First-principles data

1. alpha-As$_2$Se$_3$, substitutional P on the As site, 4e Wyckoff site, 3 Se neighbours, mean distance 2.42 Å: HSE06 nearest-neighbour P–Se distance, charge state 0 2.28 Å, P dopant offset from the lattice site at q = 0 0.12 Å
2. V_O in amorphous In-Ga-O (In:Ga = 1:5 at. ratio), 32 potential electron traps sampled, Fermi level at the conduction band bottom: HISS (remark: a learned potential made the glass; not checked against measurements) fraction of sites with stable charge state 0 97 %, fraction of sites with stable charge state +2 3 %
3. alpha-GaN, defect pair of substitutional B on the Ga site and a N self-interstitial, charge +2, spin 1/2, about Cs symmetry, nucleus: Ga with 4 N at 1.93 to 1.95 Å, 4.98 Å from the atom with the most spin: PBEsol on HSE06 geometries (remark: the isotropic part lacks core polarization) gallium-69 contact hyperfine constant 9.42 MHz, ⁶⁹Ga anisotropic hyperfine parameter b (A∥ = a + 2b) 0.94 MHz
4. a shorted capacitor of tetragonal (P4mm) PbTiO3 (001) between VN(001) electrodes, 17 cation planes thick, ending in PbO, rock-salt VN strained to fit the film, abrupt single-domain model: LDA on r2SCAN+rVV10 geometries (remark: not checked against measurements; the electrode is strained by up to 5.3%; carriers spilled into the film in r2SCAN+rVV10, so barriers and fields reflect a pinned band edge, not the interface) out-of-plane electric field in the film (negative when opposite to the polarization) 0.2 MV/cm
5. rutile SnO$_2$, substitutional N on the O site, charge +1, spin 1, about Cs symmetry, nucleus: Sn with 6 O at 2.05 to 2.11 Å, 4.96 Å from the atom with the most spin, mean of 2 alike: DD-PBE0 on HSE06 geometries (remark: this charge is never the stable one) integrated spin magnetization in the atom's Voronoi volume 0.000 electrons
6. β-Si$_3$N$_4$ (P6$_3$/m), substitutional Ir on the Si site: DD-RSH-CAM (remark: spin-orbit coupling matters here, and is left out; less sure for a partly filled d or f shell; an unsure finite-size correction; the carriers may be the host's own; a charge may not be stable) (4−/5−) charge transition level above the VBM 6.23 eV, (4−/5−) charge transition level below the CBM 0.65 eV
7. amorphous In-Ga-Zn oxide (In:Ga:Zn = 3:1:1), O atom (neighbours Ga at 1.83 Å (which has 4 O), Zn at 1.86 Å (4 O), In at 2.04 Å (5 O); 3.11 Å from the defect) at an O vacancy (charge 0; the missing O was bonded to 1 In and 3 Zn; nearest metals In at 1.2 Å, Zn at 2.0 Å, Zn at 2.4 Å, Zn at 2.8 Å and Zn at 3.3 Å): HSE06 ΔSCF on r2SCAN geometries (remark: not checked against measurements; a learned potential made the glass) oxygen 1s core-level binding energy minus its mean value in the film without defects -0.07 eV
8. RhF$_3$ (R$\bar{3}$c): optB88-vdW//rev-vdW-DF2 (remark: not checked against measurements) Δ$_f$H at T = 298 K, harmonic, referenced to Rh(s) + F$_2$(g) at p(F$_2$) = 1 bar -1.685 eV atom⁻¹
9. dipolar dissociation (DD) channel e⁻ + NbO(NH$_2$)$_2$ → [NH$_2$]⁻ + [NbO(NH$_2$)]⁺ + e⁻ (gas phase): ωB97M-V//ωB97X-D3(BJ) (remark: not checked against measurements) minimum energy thermochemically required for the reaction at 0 K 10.70 eV
10. TaBr$_4$⁻ formation by electron attachment to gas-phase TaBr$_5$ with loss of a neutral bromine atom: B2GP-PLYP-D3(BJ)//ωB97X-D3(BJ) (remark: not checked against measurements) minimum energy thermochemically required for the reaction at 0 K 1.07 eV
11. SH⁻ loss from PCl$_2$(SH)⁻ to form PCl$_2$ in the gas phase: ωB97M-V//ωB97X-D3(BJ) (remark: not checked against measurements) dissociation energy at 0 K 1.75 eV
12. RhAl (Pm$\bar{3}$m), randomly distributed C interstitials, concentration of 2.8 per 100 host sites: r2SCAN on PBEsol geometries (remark: a cell changed shape, which a film might not allow) estimated relative weight of Rh states in the Fermi-level PDOS 95 %, estimated relative weight of Al states in the Fermi-level PDOS 4 %, estimated relative weight of C states in the Fermi-level PDOS 1 %
13. methylated amorphous SiO2 (a model of SiOCH), with 2.8 Si-CH3 and 1.4 OH per nm², reaction CoCp(CO)2 → Co(C5H5)(CO)* + CO (CoCp(CO)2 = dicarbonyl(cyclopentadienyl)cobalt), 1.45 nm² cell, gas at 10 Pa: transition-state theory on HSE06-D3(BJ)//r2SCAN+rVV10 (remark: r2SCAN+rVV10 missed its lab check on sticking probabilities; one patch of a glass that a learned potential made; the slab may have a lower form; with estimated vibrations) log10 of the site-normalized net reaction rate in s⁻¹ at 150 °C, with competing channels neglected -14.2, log10 of the site-normalized net reaction rate in s⁻¹ at 250 °C, with competing channels neglected -11.5, log10 of the site-normalized net reaction rate in s⁻¹ at 350 °C, with competing channels neglected -9.7, log10 of the site-normalized net reaction rate in s⁻¹ at 450 °C, with competing channels neglected -8.4
14. CF$_2$ on hydroxylated wurtzite ZnO(0001) (5.6 bridging OH/nm²), 0.92 intact molecules per nm²: HSE06-D3//r2SCAN+rVV10 (remark: not checked against measurements; the slab has an unscreened polarization field; at best metastable, as a reacted form is lower in r2SCAN+rVV10; a bond of the surface opens) E$_{ads}$ (negative for stable adsorption) -2.39 eV
15. tBuOH adsorbed on fluorinated monoclinic HfO2(-111), with 18.3 F per nm², 0.76 intact molecules per nm²: r2SCAN+rVV10 (remark: the surface is metastable, as it has a lower form; a bond of the surface opens) closest bonding distance of adsorbate O to surface Hf 2.23 Å, shortest hydrogen bond donated by the adsorbate's O-H group, H···F distance 1.59 Å, largest-magnitude change in C-O bond length on adsorption (signed) 0.080 Å, largest-magnitude change in O-H bond length on adsorption (signed) 0.020 Å, largest C-C bond length change upon adsorption -0.010 Å
16. titanium-doped Hf$_{0.5}$Zr$_{0.5}$O$_2$, orthorhombic, space group Pbcn (No. 60), 6.25% cation-site doping, 0% biaxial strain relative to the polar phase's (001) plane, lowest-energy orientation for this phase, one Hf$_{15}$Zr$_{15}$Ti$_2$O$_{64}$ SQS cell: HSE06 on r2SCAN+rVV10 geometries (remark: not checked against measurements) energy relative to the polar orthorhombic Pca2_1 film 14.8 meV per formula unit